Computed values

DFT-LDA gives a neutral Mo vacancy defect in hexagonal CrMo<sub>2</sub>N<sub>3</sub> (P-6m2) (24-atom host supercell) a DOS near E<sub>F</sub> (about ±0.4 eV) of 0.581 states/eV per atom.
r2SCAN meta-GGA predicts that the (11-20) face of hexagonal ordered Sn<sub>0.5</sub>Ge<sub>0.5</sub> (P6<sub>3</sub>/mmc) (4.1 Å thick film) has an E<sub>vac</sub> − E<sub>F</sub> of 4.7 eV.
DFT (PBEsol) predicts that the (101) face of tetragonal BCo<sub>2</sub> (I4/mcm) (4.8 Å thick film) has a γ<sub>surf</sub> of 3.1 J m⁻².
RPBE predicts that a neutral Bi-on-Co antisite in ZrCoBi (F-43m) (24-atom cell) (remark: doubtful) has a total spin moment m<sub>s</sub> of the cell of 0.000 Bohr magnetons.
DFT (PBEsol) predicts that a sheet of W4Te3S5 has a formation energy per atom of -0.6 eV atom⁻¹.
r²SCAN+rVV10 gives a thin film exposing the (0001) face of N<sub>4</sub>Si<sub>3</sub> (thickness of about 7 Å, with substitution of the outermost N by Sb) an electron affinity χ of 3.7 eV.
r2SCAN meta-GGA gives monoclinic ordered In<sub>0.6</sub>Al<sub>0.4</sub>As (Cm) a cell length a of 13.88 Å, a b of 4.189 Å and a c of 10.28 Å.
MACE-MPA-0+D3(BJ) (machine-learned potential) gives Pb substituting for Al in MnFe2Al (Immm) (under +0.75% of biaxial strain in the (100) plane ({110} on the underlying cubic axes), 1 in 8) an energy of substitution of 3.1 eV.
r2SCAN meta-GGA predicts that a Si-for-C substitution (site 4 of 4) in rhombohedral C<sub>7</sub>NbTa<sub>6</sub> (R-3m) (14.3% Si doping) has a DOS near E<sub>F</sub> (about ±0.4 eV) of 0.402 states/eV per atom.
DFT-LDA predicts that the (110) face of Si (7.7 Å slab, dangling bonds saturated with H) has a calculated band gap of 1.1 eV. In experiments on bulk Si (diamond structure, Fd-3m), the band gap is 1.12 eV.
HSE06@PBE gives a 2D sheet of monoclinic BiS<sub>3</sub>Sb<sub>3</sub>Te<sub>3</sub> (Cm) (number of layers: 1) (remark: doubtful) an electron affinity χ of 4.7 eV.
optB88-vdW gives a sheet of C (R-3m) (2 layers) (remark: doubtful) an E<sub>vac</sub> − E<sub>F</sub> of 4.7 eV. As measured, C (graphene) has a work function of 4.56 eV (monolayer, one layer, transferred onto Al2O3/Al foil, KPFM).
DFT (PBE) gives the (10-10) face of h-MgO (15.2 Å thick film) an ionization potential of 5.2 eV. Experiment gives MgO (Fm-3m) an ionisation energy of 6.7 eV (MIES).
r2SCAN meta-GGA predicts that a neutral Zn vacancy defect in rhombohedral Al<sub>3</sub>C<sub>3</sub>Zn (R3m) (relative to the pure elements, supercell of 28 atoms) has an E<sub>form</sub> of 3.1 eV.
DFT (PBE) gives the (111) face of Ni (10.0 Å thick film) (remark: doubtful: it includes the strain energy of another functional's geometry) a γ<sub>surf</sub> of 1.9 J m⁻². When Ni (Fm-3m) is measured, the mean surface energy is 2.28 J/m².
PET-OMat-S (machine-learned potential) predicts that a neutral Zn interstitial in ScZnInO4 (R3m) (28-atom cell, from the pure elements) has an E<sub>form</sub> of 3.0 eV.
PET-OMat-S (machine-learned potential) predicts that the (010) face of orthorhombic ordered TaAs<sub>0.5</sub>P<sub>0.5</sub> (Imm2) (6.7 Å thick film) has a γ<sub>surf</sub> of 2.4 J m⁻².
MACE-MPA-0+D3(BJ) (machine-learned potential) predicts that monoclinic ordered Sn<sub>0.5</sub>Si<sub>0.5</sub>O<sub>2</sub> (Pc) has a formation energy per atom of -2.2 eV atom⁻¹.
DFT (PBEsol) gives the (11-20) surface of TiAl (P-6m2) (4.3 Å film) a γ<sub>surf</sub> of 1.7 J m⁻².
DFT (PBE) predicts that the (10-10) face of trigonal Al<sub>3</sub>Ga<sub>2</sub>InSb<sub>6</sub> (P31m) (20.0 Å thick film) has an electron affinity χ of 4.0 eV.
PBE+D3(BJ) predicts that a sheet of HfSSe (C2/m) (3 layers) has an electron affinity χ of 5.1 eV.
PBE+D3 gives tetragonal Cu<sub>4</sub>GeO<sub>8</sub>Si (I-4m2) (remark: doubtful: it includes the strain energy of another functional's geometry) a formation energy per atom of -1.2 eV atom⁻¹.
DFT (PBEsol) predicts that hexagonal LiNa<sub>2</sub>Sb (P6<sub>3</sub>mc) has an average volume per atom of 26 Å³ per atom.
DFT-LDA predicts that the (010) face of monoclinic ordered AlAs<sub>0.5</sub>Sb<sub>0.5</sub> (Cm) (10.6 Å thick film) has an E<sub>vac</sub> − E<sub>F</sub> of 4.4 eV.